RhOSe [P-3m1, No. 164] by r2SCAN+rVV10 → formation energy -0.45 eV/atom
Al2Ge [P21/m, No. 11] by r2SCAN → formation energy 0.12 eV/atom
MnAl2Sn [P4/mmm, No. 123] by r2SCAN → formation energy 0.10 eV/atom
FeCuGe [Pbcm] by r2SCAN → formation energy 0.12 eV/atom
Sn2VO5 [P21/c] by r2SCAN+U+rVV10 → formation energy -2.07 eV/atom
Ni2ScNbO6 [P-1, No. 2] by r2SCAN+U → formation energy -2.53 eV/atom
Cr16O23 [C2] by r2SCAN+U → formation energy -2.29 eV/atom
MnPdAl [P63/mmc, No. 194] by r2SCAN → formation energy -0.61 eV/atom
CuGaP [P63/mmc, No. 194] by r2SCAN+rVV10 → formation energy -0.02 eV/atom
In2GeO2 [C2/m, No. 12] by r2SCAN → formation energy -1.23 eV/atom
ZnPdV2O6 [Cm, No. 8] by r2SCAN+U → formation energy -1.95 eV/atom
SrZr2VN5 [Pnma] by r2SCAN → formation energy -1.56 eV/atom
ScSbN [P3m1, No. 156] by r2SCAN+rVV10 → formation energy -0.98 eV/atom
Sr2IrO5 [P21/c] by HSE06 → formation energy -1.84 eV/atom
ZrNb3Mn8 [P-4m2, No. 115] by r2SCAN → formation energy -0.05 eV/atom
NaNbO3 [Pna21, No. 33] by r2SCAN → formation energy -2.74 eV/atom; vs lab value: NaNbO3 (Pbcm): formation enthalpy = -1315.9 kJ/mol, or -2.7277 eV/atom (298 K)
ScTa6Ge [Cmcm, No. 63] by r2SCAN → formation energy -0.18 eV/atom
Cr3MnB8 [R-3m, No. 166], no spin by r2SCAN → formation energy -0.30 eV/atom
HfFe [Cmcm, No. 63] by r2SCAN → formation energy 0.01 eV/atom
ScSbF6 [R-3, No. 148] by r2SCAN+rVV10 → formation energy -3.29 eV/atom
Lu2ZnO4 [Pmc21, No. 26] by r2SCAN → formation energy -3.14 eV/atom
ScInO3 [C2/m] by r2SCAN → formation energy -2.76 eV/atom
CuNbO4 [P21/c, No. 14] by r2SCAN → formation energy -1.88 eV/atom
Li6Ni2CuN3 [C2/m, No. 12] by r2SCAN → formation energy -0.39 eV/atom